Calculated properties

formula  symmetry  method  remark  energy of mixing from Cu3TaTe4 and Cu3TaSe4 in the P-43m structure [meV/atom]
Cu3TaTe2Se2  Cmm2  LDA (VWN)  doubtful: it includes the strain energy of another functional's geometry  1.427